Task: estimate the HSE06 + spin-orbit coupling result for hole transport in Sc₂BaF₈ (C2/m) (remark: The holes are so heavy that they may hop rather than move in bands, which the calculation assumes).
Answer: thermopower at 300 K for a doping level of 1e+18 cm⁻³ 824 μV/K, thermopower at 300 K for a doping level of 1e+19 cm⁻³ 625 μV/K, thermopower at 300 K for a doping level of 1e+20 cm⁻³ 427 μV/K and thermopower at 300 K for a doping level of 1e+21 cm⁻³ 227 μV/K

Q: What does HSE06 + spin-orbit coupling give for electrons in Cu2CdGeTe2Se2 (C2)?
A: The thermopower at 300 K for a doping level of 1e+18 cm⁻³ is -212 μV/K, the thermopower at 300 K for a doping level of 1e+19 cm⁻³ is -100 μV/K and the thermopower at 300 K for a doping level of 1e+20 cm⁻³ is -59 μV/K.

Q: What does r2SCAN + spin-orbit coupling give for n-type carriers in SrSi₆N₈ (Imm2)?
A: The thermopower at 300 K for a doping level of 1e+18 cm⁻³ is -568 μV/K, the thermopower at 300 K for a doping level of 1e+19 cm⁻³ is -370 μV/K, the thermopower at 300 K for a doping level of 1e+20 cm⁻³ is -178 μV/K and the thermopower at 300 K for a doping level of 1e+21 cm⁻³ is -42 μV/K.

Task: estimate the r2SCAN + spin-orbit coupling result for hole transport in Ba₄P₂O (Cmce) (remark: The undoped crystal's own electrons and holes change the coefficient by 10 μV/K or more up to 10¹⁸ per cm³ at 900 K, and the second set's often at heavier doping and lower temperature too. Those values hang on the gap, and on giving electrons and holes the same relaxation time. r2SCAN usually makes a gap too narrow. HSE06 gives these bands a gap of 1.58 eV).
Answer: thermopower at 300 K for a doping level of 1e+18 cm⁻³ 610 μV/K, thermopower at 300 K for a doping level of 1e+19 cm⁻³ 412 μV/K, thermopower at 300 K for a doping level of 1e+20 cm⁻³ 224 μV/K and thermopower at 300 K for a doping level of 1e+21 cm⁻³ 71 μV/K